Simulation summary

N at a Σ = 19 (116)[1-10] symmetric tilt GB in body-centred cubic W, area per solute atom of 0.62 nm² by DFT (r2SCAN) (remark: not checked against measurements; the host has moments that may be an artifact) -> free-surface segregation energy from an interstitial site in bulk W (negative if bound), solute left where the cleavage finds it -3.08 eV
the reaction SiBrN(CH3)2* → SiN(CH3)2* + Br* on Si/Ti-terminated C54-TiSi2(131) (axes a < b < c) by harmonic transition-state theory on RPBE//rev-vdW-DF2 (remark: a pose with a barely broken bond is lower; an earlier saddle may be higher) -> base-10 logarithm of the forward reaction rate constant in s⁻¹ at 200 °C 13.0, base-10 logarithm of the forward reaction rate constant in s⁻¹ at 300 °C 13.1, base-10 logarithm of the forward reaction rate constant in s⁻¹ at 400 °C 13.1
non-crystalline In-Ga oxide of metal composition In:Ga = 1:2, O atom (bonded to 2 In and 1 Ga; 3.27 Å from the defect) at an O vacancy (charge 0; the missing O was bonded to 1 In and 2 Ga; nearest metals Ga at 1.2 Å, In at 2.2 Å, Ga at 2.6 Å, Ga at 2.8 Å and Ga at 3.5 Å) by DFT (r2SCAN) (remark: such values missed their lab check; a learned potential made the glass; the sign means little, as η is near 1) -> C_Q(¹⁷O) 4.19 MHz, EFG asymmetry parameter η 1
otherwise uncovered germanium (001) surface with 2×1 periodicity, reaction GeCl3* → GeCl2* + Cl* (decomposition of an adsorbed fragment; the group's Cl moves to a surface Ge atom that is two bonds from its site, and its Ge atom bonds to a surface Ge atom that is bonded to its site) at neighbouring atoms of two dimers in one row (Ge-GeCl3 and Ge-Cl), lateral cell area of 2.56 nm² by rev-vdW-DF2//r2SCAN+rVV10 (remark: not checked against measurements; other bonds change too; the surface rearranged as it relaxed) -> reaction energy (ΔE_rxn) 0.30 eV
Si on N's site near the interface of Si3N4 on the polar faces of GaN, 3.9 Å into the GaN from interface 1, the Ga face, (0001), of GaN against Si3N4 by HISS (remark: one site in one model; shallow levels aren't counted; includes a wider rearrangement of the stack) -> stable charge state q at E_F = E_V (GaN) 3 e, stable charge state for the Fermi level at the GaN conduction band minimum -1 e
non-crystalline In–Ga–Zn oxide with [In]:[Ga]:[Zn] = 3:2:1, In atom (bonded to 6 O; 3.74 Å from the defect) at an O vacancy with one H 6.8 Å away (charge +1; as H on metal; the missing O was bonded to 2 In, 1 Ga and 1 Zn; the metals nearest to the vacant site are Zn at 1.9 Å, In at 1.9 Å, Ga at 2.3 Å, In at 2.5 Å and In at 3.4 Å) by DFT (r2SCAN) (remark: such values missed their lab check, which had only other elements; a learned potential made the glass; includes a lasting rearrangement of the glass) -> ¹¹⁵In NMR quadrupolar coupling parameter C_Q 209 MHz, EFG asymmetry parameter η 0.79
antipolar Pbca ZrO₂:Al (Al on 12.5% of cation sites, compensating O vacancies on 3.12% of O sites), adjacent cation planes normal to c of the polar phase filled with dopant in turn, variable-cell relaxation to zero stress, Zr₂₈Al₄O₆₂ supercell by r2SCAN+rVV10 (remark: not checked against measurements; the polar phase is strongly distorted) -> energy difference from the polar Pca2_1 phase, E − E(Pca2_1) 22.6 meV per formula unit
NiSi (space group Pnma), niobium on the silicon site by DFT (r2SCAN) -> Bader charge on Nb 1.28 e, Nb site moment, m(Nb) 0 μB, V_rel 6.4 Å³, minimum Nb-Ni distance 2.40 angstrom, minimum Nb-Si distance 2.72 angstrom